{"compound": "KNaTe", "space_group": "Pnma", "system": "(001) face, d_slab = 14.1 Å", "method": "HSE06@PBE", "ionization energy [eV]": 4.06}
{"compound": "zinc-blende gallium mononitride", "space_group": "F-43m", "system": "neutral V_N center, supercell size: 32 atoms", "method": "DFT (PBEsol)", "mean radial shift ⟨Δr⟩ of the defect's first neighbours (negative if inward) [Å]": -0.048, "largest host-atom relaxation distance [Å]": 0.048}